First-principles data

Formula, Space group, Case, Theory, Remark, Result
PdNiGeSi, Pmm2, "(110) surface, 7.1 Å film", GGA-PBE, -, mean distance to the nearest neighbour 2.391 Å; distance between the film's outermost nuclei 5.052 Å; shortest distance between two atoms 2.302 Å
ScS, -, "(110) film, about 11 Å thick, with Lu for the outermost Sc", GGA-PBEsol, -, mean distance to the nearest neighbour 2.557 Å; height between the outermost atoms 9.406 Å; distance from a replaced site to the nearest atom of the rest of the film 2.530 Å
Co, -, "(001) film, about 14 Å thick, with Ni for the outermost Co", GGA-PBEsol, -, mean distance to the nearest neighbour 2.416 Å; height between the outermost atoms 11.97 Å; distance from a replaced site to the nearest atom of the rest of the film 2.394 Å
CuInAl(110) slab, No. 69, 6.6 Å thick film, GGA-PBEsol, -, mean distance to the nearest neighbour 2.570 Å; distance between the film's outermost nuclei 6.000 Å; shortest distance between two atoms 2.502 Å
δ-TaNi3(100) slab, -, 8.5 Å thick film, GGA-PBE, -, mean distance to the nearest neighbour 2.509 Å; distance between the film's outermost nuclei 6.378 Å; shortest distance between two atoms 2.459 Å
AsPS3, P21/c, "sheet, 1 layer", PBE+D3(BJ), -, mean distance to the nearest neighbour 2.170 Å; height between the outermost atoms 2.739 Å; lattice constant a 4.304 Å; lattice constant b 11.79 Å
MnP-type PdGe(001) slab, No. 62, 6.2 Å thick film, GGA-PBEsol, -, mean distance to the nearest neighbour 2.475 Å; distance between the film's outermost nuclei 5.008 Å; shortest distance between two atoms 2.468 Å
cubic AlSb(110) slab, -, 10.9 Å thick film, GGA-PBEsol, -, mean distance to the nearest neighbour 2.651 Å; distance between the film's outermost nuclei 9.213 Å; shortest distance between two atoms 2.630 Å
YScN2, P4/mmm, "(110) surface, 11.8 Å film", GGA-PBE, -, mean distance to the nearest neighbour 2.282 Å; distance between the film's outermost nuclei 9.544 Å; shortest distance between two atoms 2.164 Å
VO2(R), -, "(001) facet, 5.7 Å thick film", GGA-PBE, -, mean distance to the nearest neighbour 1.777 Å; distance between the film's outermost nuclei 4.494 Å; shortest distance between two atoms 1.744 Å
AgAs2(001) slab, No. 58, 11.3 Å thick film, GGA-PBE, -, mean distance to the nearest neighbour 2.535 Å; distance between the film's outermost nuclei 9.164 Å; shortest distance between two atoms 2.470 Å
rutile-type IrO2(001) slab, -, 6.3 Å thick film, GGA-PBEsol, -, mean distance to the nearest neighbour 1.909 Å; distance between the film's outermost nuclei 4.823 Å; shortest distance between two atoms 1.885 Å
WZ InP(11-20) slab, -, 8.3 Å thick film, r2SCAN meta-GGA, -, mean distance to the nearest neighbour 2.517 Å; distance between the film's outermost nuclei 6.663 Å; shortest distance between two atoms 2.493 Å
RuIr, R-3m, "(11-20) surface, 8.1 Å film", GGA-PBEsol, -, mean distance to the nearest neighbour 2.570 Å; distance between the film's outermost nuclei 6.477 Å; shortest distance between two atoms 2.544 Å
LiNbO3-type ZnSnO3, R3c, "(11-20) surface, 5.4 Å film", GGA-PBE, -, mean distance to the nearest neighbour 1.980 Å; distance between the film's outermost nuclei 4.778 Å; shortest distance between two atoms 1.884 Å
BiSbSeTe2, P2/m, "sheet, 2 layers", PBE+D3(BJ), -, mean distance to the nearest neighbour 2.996 Å; height between the outermost atoms 17.09 Å; mean spacing of the layers 9.897 Å
CsVAs2Te7, C2, "(100) surface, 15.9 Å film", GGA-PBE, -, mean distance to the nearest neighbour 2.729 Å; distance between the film's outermost nuclei 14.14 Å; shortest distance between two atoms 2.517 Å
Sc4SeTe5, No. 8, "atomically thin sheet, layer count 1", rev-vdW-DF2, -, mean distance to the nearest neighbour 2.800 Å; height between the outermost atoms 7.268 Å; lattice constant a 3.855 Å; lattice constant b 14.75 Å
FeRh2Ni(11-20) slab, No. 187, 6.5 Å thick film, GGA-PBEsol, doubtful, mean distance to the nearest neighbour 2.397 Å; distance between the film's outermost nuclei 5.153 Å; shortest distance between two atoms 2.283 Å
MgZn2O3(11-20) slab, No. 156, 6.4 Å thick film, DFT-LDA, -, mean distance to the nearest neighbour 1.882 Å; distance between the film's outermost nuclei 4.815 Å; shortest distance between two atoms 1.829 Å
TaWN2(11-20) slab, No. 187, 4.4 Å thick film, GGA-PBE, -, mean distance to the nearest neighbour 2.106 Å; distance between the film's outermost nuclei 2.772 Å; shortest distance between two atoms 2.067 Å
Hf5NbN6, C2/m, "(100) surface, 14.2 Å film", GGA-PBEsol, -, mean distance to the nearest neighbour 2.181 Å; distance between the film's outermost nuclei 12.52 Å; shortest distance between two atoms 2.111 Å
CrVO4(110) slab, No. 109, 9.1 Å thick film, GGA-PBE, -, mean distance to the nearest neighbour 1.802 Å; distance between the film's outermost nuclei 8.764 Å; shortest distance between two atoms 1.719 Å
rhombohedral MoS2, -, "atomically thin sheet, 5L", PBE+D3(BJ), -, mean distance to the nearest neighbour 2.400 Å; height between the outermost atoms 27.17 Å; mean spacing of the layers 6.008 Å